First-principles data

Au2Cs2Br3Cl3 [No. 42] by DFT-PBEsol -> directionally averaged hole effective mass (harmonic mean) 0.127 m0
SnCdCl4 [No. 12], same cell size and shape as PbSnCl4 by DFT (LDA) (remark: doubtful) -> directionally averaged hole effective mass (harmonic mean) 2.418 m0
Ga4AlP5 [Imm2], -1.5% biaxial strain in the (010) plane by DFT-PBE -> directionally averaged hole effective mass (harmonic mean) 0.240 m0, ΔE vs. the undeformed cell 5.332 meV/atom, average in-plane normal stress (+ tensile, − compressive) -2.667 GPa
SnHfS4 [No. 164], uniaxial strain ε = -0.8% along [11-20] by r2SCAN+D3(BJ) -> directionally averaged hole effective mass (harmonic mean) 0.935 m0, ΔE vs. the undeformed cell 0.669 meV/atom, σ (uniaxial, tension positive) -1.126 GPa
YScN2 [No. 156], same cell size and shape as ScInN2 by DFT-r2SCAN (remark: doubtful) -> directionally averaged hole effective mass (harmonic mean) 2.727 m0
paraelectric NbLiO3, at 16 GPa by DFT-PBE -> directionally averaged hole effective mass (harmonic mean) 0.779 m0
InRbS2 [No. 122], at 4.5 GPa by DFT (LDA) -> directionally averaged hole effective mass (harmonic mean) 0.529 m0
Hf2BiKO6 [No. 123] by DFT-PBEsol (remark: doubtful) -> directionally averaged hole effective mass (harmonic mean) 1.682 m0
ordered MgSe0.8Te0.2 [No. 119] by DFT-PBE -> directionally averaged hole effective mass (harmonic mean) 0.714 m0
ordered Sb2S1.5Se1.5 [No. 26] by PBEsol+D3 -> directionally averaged hole effective mass (harmonic mean) 0.586 m0
Ca2ScNbO6 [I4/m] by DFT-PBE (remark: doubtful) -> directionally averaged hole effective mass (harmonic mean) 0.826 m0
ZnO [No. 186] by DFT (LDA) -> directionally averaged hole effective mass (harmonic mean) 0.324 m0 [experiment: ZnO (wurtzite, P63mc): hole mass = 0.59 m_e (single value)]